Simulation summary

When an In atom (with a share of the trapped electrons; neighbours O at 2.17, 2.20, 2.23, 2.24 and 2.24 Å; nearest metal Zn at 3.17 Å; 2.1 Å from the defect) at an O vacancy (charge 0; the missing O was bonded to 2 In and 2 Zn; nearest metals Zn at 1.7 Å, In at 2.1 Å, In at 2.1 Å, Zn at 2.7 Å and Zn at 3.3 Å) in amorphous InZnO_x (In/Zn = 1/2) is calculated with LAK ΔSCF on r2SCAN geometries (remark: not checked against measurements; a learned potential made the glass; it may ionize in a larger cell), the In 3d chemical shift in binding energy, referenced to the average of all In sites in the defect-free film is -0.08 eV.
When the complex formed by a missing O atom and a missing Si atom (v_{O}–v_{Si}) in zircon-type ZrSiO4 (charge -1, spin 1/2, about C1 symmetry, nucleus: O with 2 Zr at 2.07 to 2.15 Å and 1 O at 2.23 Å, with the most spin) is calculated with HSE (remark: this charge is never the stable one), the ¹⁷O principal hyperfine coupling constant (smallest in magnitude) is 70.5 MHz, the ¹⁷O A-tensor eigenvalue of intermediate magnitude is 72.5 MHz, the largest-magnitude principal value of the ¹⁷O hyperfine tensor is -318 MHz and the A_iso^core(¹⁷O) is 112 MHz.
We ran r2SCAN on HSE06 geometries on the complex formed by Hf replacing Al and an interstitial H atom (Hf_{Al}–H_{i}) in aluminum nitride (charge -1, spin 1/2, about C1 symmetry, nucleus: Al with 4 N at 1.87 to 1.90 Å, 5.25 Å from the atom with the most spin) (remark: rough, as it's sensitive to the k-mesh; the isotropic part lacks core polarization) and found that its ²⁷Al isotropic hyperfine coupling constant is 34.3 MHz and its b(²⁷Al) = (A∥ − A_iso)/2 is 1.24 MHz.
When an O atom (bonded to 4 Zn; 3.49 Å from the defect) at an O vacancy holding one H (charge -1; as H on metal; the missing O was bonded to 1 In and 2 Zn; nearest metals Zn at 1.6 Å, Zn at 1.8 Å, In at 1.8 Å, Zn at 2.8 Å and In at 2.9 Å) in amorphous mixed oxide of indium, gallium and zinc in the atomic proportions 1:1:4 is calculated with HSE06 on r2SCAN geometries (remark: such values missed their lab check; a learned potential made the glass; metals trap two of the electrons, and in HSE06 such forms are almost never as stable as charge +1), the nuclear quadrupole coupling constant C_Q of ¹⁷O is 0.91 MHz.
When the recoil ejection of HfCl from the surface of a-HfO2, initially bare, with O swapped for 2 Cl at 0.8 nm⁻² (outward kick normal to the surface on all of HfCl including shared ligands, 5 Hf-O and 1 Cl-Hf bonds to the surface, Hf 1.50 Å below the highest atom, A = 1.19 nm², T = 0 K) is calculated with r2SCAN+rVV10 on r2SCAN geometries (remark: not checked against measurements; a learned potential made the glass), the frozen-fragment dissociation energy for loss of neutral HfCl is 20.94 eV.
We ran HSE06 (partly with r2SCAN force constants) + T-matrix and Boltzmann transport on N on O's site in bixbyite In2O3 (Ia-3) (charge -1, no free-carrier scattering) (remark: the same calculation in r2SCAN missed its lab check on dopants that give free carriers; the defect's scattering is probably a little low) and found that its kL (300 K, defect conc. 1e17 cm⁻³) is 12.8 W m⁻¹ K⁻¹, its κ_lat(300 K) at a defect concentration of 1×10¹⁸ cm⁻³ is 12.8 W m⁻¹ K⁻¹, its lattice thermal conductivity at 300 K for a defect concentration of 1 × 10¹⁹ cm⁻³ is 12.7 W m⁻¹ K⁻¹, its κph (T = 300 K, N_def = 1 × 10²⁰ cm⁻³) is 12.5 W m⁻¹ K⁻¹ and its kL (300 K, defect conc. 1e21 cm⁻³) is 11.2 W m⁻¹ K⁻¹.
We ran DD-RSH-CAM on P replacing O (P_{O}) in rhombohedral yttrium oxyfluoride (R-3m) (remark: this method missed its lab check) and found that its highest stable charge state is 7 e.
We ran ωB97X-D3(BJ) on the vapor-phase ligand metathesis of AlH2F with SiH4 giving AlH3 and SiH3F and found that its entropy of reaction at 298 K and 1 bar is 0.1 J/(mol K) and its ΔZPVE from reactants to products is -1.9 kJ/mol.